Calculated properties

formula; case; method; remark; thermodynamic threshold (T = 0 K) [eV]
dissociative electron ionisation of an isolated GeCl(NH2)3 molecule into Ge(NH2)3⁺, atomic chlorine and 2 outgoing electrons; -; PBE0-D3(BJ)//ωB97X-D3(BJ); not checked against measurements; 10.28
gas-phase ion-pair formation e⁻ + B(allyl)Me2 → BMe2⁺ + allyl⁻ + e⁻; -; r²SCAN-D4//ωB97X-D3(BJ); not checked against measurements; 9.09
the gas-phase dissociative electron attachment e⁻ + TaH2F → TaH2⁻ + F; -; PBE0-D3(BJ)//ωB97X-D3(BJ); "not checked against measurements; a ground state's spin is unsure"; 5.93
gas-phase dissociative ionization e⁻ + MeSO3H → CH2SO2OH + H⁺ + 2 e⁻; parent molecule: methanesulfonic acid; PBE0-D3(BJ)//ωB97X-D3(BJ); not checked against measurements; 17.94